First-principles data

the reaction CH3CHCH* → CH2CHCH* + H* on Ni-terminated δ-Ni2Si(100) (axes b < a < c)
functional: RPBE//rev-vdW-DF2
activation energy (E_a) relative to the adsorbed reactant state: 1.04 eV

Si₂H₆* dissociation to 2 SiH₃* on the Si termination of NbSi₂(101̄2)
functional: RPBE//rev-vdW-DF2
remark: it probably has a faster way to split; the saddle is mainly another motion than the bond's breaking
activation energy (E_a) relative to the adsorbed reactant state: 0.33 eV
transition-state energy relative to the gas-phase reactant: 0.19 eV

bond cleavage in Mo(NH₃)Br* yielding Mo(NH₂)Br* and H* on the Mo/N-terminated (001) facet of β-phase Mo₂N
functional: r²SCAN+rVV10//rev-vdW-DF2
remark: the same calculation in rev-vdW-DF2 missed its lab check
activation energy (E_a) relative to the adsorbed reactant state: 0.85 eV

RhI₃* dissociation to RhI₂* + I* on the RhAl(110) surface exposing both Al and Rh
functional: RPBE//rev-vdW-DF2
activation energy (E_a) relative to the adsorbed reactant state: 0.07 eV
transition-state energy relative to the gas-phase reactant: -4.30 eV

dissociation of adsorbed Cu(CH₃) into Cu* and CH₃* on Cu(111)
functional: r²SCAN+rVV10//rev-vdW-DF2
remark: the same calculation in rev-vdW-DF2 missed its lab check
activation energy (E_a) relative to the adsorbed reactant state: 0.49 eV

CH₃CHCH₂* → CH₃CCH₂* + H* on the N-terminated ε-TaN(101̄1) surface
functional: optB88-vdW//rev-vdW-DF2
remark: the same calculation in rev-vdW-DF2 missed its lab check
activation energy (E_a) relative to the adsorbed reactant state: 0.77 eV
transition-state energy relative to the gas-phase reactant: -1.28 eV

CHCHCHCHCHC* decomposition to CHCHCCHCHC* + H* on the Si termination of C49-TiSi₂(021) in the a < c < b cell setting
functional: RPBE//rev-vdW-DF2
remark: the barrier may be far too high, as the path may not begin at the reactant's lowest pose
activation energy (E_a) relative to the adsorbed reactant state: 0.79 eV

dissociation step CH₃C(CH₂)CH₂(ad) → C(CH2)3(ad) + H(ad) on the Ru(101̄1) facet, tmm: trimethylenemethane
functional: r²SCAN+rVV10//rev-vdW-DF2
remark: the same calculation in rev-vdW-DF2 missed its lab check
activation energy (E_a) relative to the adsorbed reactant state: 0.47 eV

the reaction CHCHCH* → CHCHC* + H* on Rh(211)
functional: optB88-vdW//rev-vdW-DF2
remark: the same calculation in rev-vdW-DF2 missed its lab check
activation energy (E_a) relative to the adsorbed reactant state: 0.29 eV

surface reaction HCOOH_ads → HCOO_ads + H_ads on single-crystal Mo(321)
functional: r²SCAN+rVV10//rev-vdW-DF2
remark: the same calculation in rev-vdW-DF2 missed its lab check
activation energy (E_a) relative to the adsorbed reactant state: 0.63 eV
transition-state energy relative to the gas-phase reactant: -1.42 eV

reaction CNH* → NH* + C* on Si-terminated TiSi(210) (axes b < c < a)
functional: optB88-vdW//rev-vdW-DF2
remark: the same calculation in rev-vdW-DF2 missed its lab check
activation energy (E_a) relative to the adsorbed reactant state: 1.23 eV

the reaction SiH3F* → SiH2F* + H* on W(110)
functional: RPBE//rev-vdW-DF2
remark: it probably has a faster way to split
activation energy (E_a) relative to the adsorbed reactant state: 0.05 eV
transition-state energy relative to the gas-phase reactant: -2.08 eV

dissociation step *CH₃C → *CH₃ + *C on the (111) facet of Pt
functional: optB88-vdW//rev-vdW-DF2
remark: the same calculation in rev-vdW-DF2 missed its lab check
activation energy (E_a) relative to the adsorbed reactant state: 1.88 eV

CHNH* → CH* + NH* on the Si-terminated ZrSi₂(021) surface (c < a < b)
functional: RPBE//rev-vdW-DF2
activation energy (E_a) relative to the adsorbed reactant state: 0.96 eV

the reaction Ti(NH2)CpCl3* → Ti(NH2)CpCl2* + Cl* on N/Ti-terminated TiN(100)
functional: RPBE//rev-vdW-DF2
activation energy (E_a) relative to the adsorbed reactant state: 0.65 eV

surface reaction CCHCO_ads → CCHC_ads + O_ads on single-crystal Ir(211)
functional: rev-vdW-DF2
remark: this method missed its lab check
activation energy (E_a) relative to the adsorbed reactant state: 1.64 eV